r2SCAN+rVV10 gives BiSb2Se4 (Cmcm, orthorhombic) a magnetization M of 0.00 μ_B/atom.
r2SCAN gives Rh3Mg2Si (Cmmm, orthorhombic) a shear elastic modulus of 92 GPa and an E-modulus of 232 GPa.
HSEsol predicts that Bi8Ca8LiK7Cl48 (P1, triclinic) has a calculated band gap of 4.94 eV.
r2SCAN predicts that Sc3TlN2 (P6_3/mmc, hexagonal) has a magnetization M of 0.00 μ_B/atom.
HSE06 predicts that beta-MoMgO4 has a wavenumber of the strongest Raman band above 50 cm⁻¹ at the HSE06 level of 1004 cm⁻¹, a Raman scattering efficiency of the strongest peak above 50 cm⁻¹ (HSE06) of 66.3 10⁻⁹ per cm and steradian, a sum of HSE06 scattering efficiencies of all Raman peaks above 50 cm⁻¹ excluding longitudinal optical phonons of 405.1 10⁻⁹ per cm and steradian, a strongest-peak-to-total Raman area ratio A_peak/A_total (HSE06) of 16 % and a highest Γ-point phonon frequency without LO–TO splitting (HSE06) of 1018 cm⁻¹.
r2SCAN predicts that an interstitial Li atom in Sn2Zn2As3N (C2, monoclinic) has a binding energy of a single interstitial Li atom of 0.28 eV, a voltage for inserting one lithium atom of 0.28 V, a volume change on inserting one Li atom of 11.6 Å³ and a change in total magnetic moment of the cell on adding one Li atom of 0.00 Bohr magnetons.
r2SCAN+rVV10 gives Sn2VTi4Si (I4/mcm, tetragonal) a ρ_calc of 6.23 g/cm³, an energy relative to competing phases of 18 meV atom⁻¹, a cohesive energy per atom of 5.09 eV/atom and a D(E_F) of 0.71 per eV per atom.
r2SCAN predicts that interstitial C in Pd5Si (C2/m) has a binding energy of a single interstitial C atom of -1.58 eV, a volume change on inserting one C atom of 8.9 Å³ and a change in total magnetic moment of the cell on adding one C atom of 0.00 Bohr magnetons.
the study of a defect (r2SCAN+rVV10, against HSE06's band edges) predicts that a Cd self-interstitial in Ga4CdSb4S (R3m, rhombohedral) has a defect formation energy for a midgap Fermi level, minimized over the allowed atomic chemical potentials of 2.05 eV and a ΔE_f of the interstitial (E_F at mid-gap, μ of the pure element) of 2.05 eV.
r2SCAN gives Sc3RhO6 (R-3) a shear elastic modulus of 73 GPa and an E-modulus of 193 GPa.
r2SCAN predicts that the (112) SnPbBe2P4 surface (I-4, tetragonal) has a γ_surf of 0.80 J/m².
r2SCAN gives a neutral O vacancy in Ca2V2O7 (P-1) (O-rich) a defect formation enthalpy ΔH_f of 4.03 eV.